[hybrid DFT (HSE06)] monoclinic HfO2, zirconium on the hafnium site neighboring calcium on the hafnium site (Zr_Hf–Ca_Hf) (remark: shallow levels aren't counted): lowest stable charge state q_min = -2 e
[r2SCAN with HSE06 band edges] ZnYAsO (P4/nmm), zirconium on the yttrium site (Zr_Y) (remark: further charges may be stable): zero-phonon line for hole capture in charge state 0 = 1.14 eV, structural relaxation energy after a defect of charge 0 captures a hole = 0.30 eV, average phonon energy for hole capture in charge state 0 = 59 meV, lower bound on the Huang–Rhys factor S for hole capture in charge state 0 = 5.0, classical barrier ΔEb for non-radiative hole capture in the 0 charge state = 0.59 eV, emission peak energy for radiative hole capture in charge state 0 = 0.84 eV